Computed values

DFT (r2SCAN) predicts that a single N-for-O substitution in a low-density model of amorphous InGaZnO4 at 5.53 g/cm³ (O position, pre-defect bond distances (Å): 1.90 (Ga), 2.02 (Zn), 2.11 (In), 2.12 (Zn), EC − EF = 0, ref. ½N2 and ½O2) (remark: a learned potential made the glass; not checked against measurements, and a related check on crystals missed; a single hole may be bound too weakly; one site in one model) has a formation energy (charge 0) of 4.69 eV.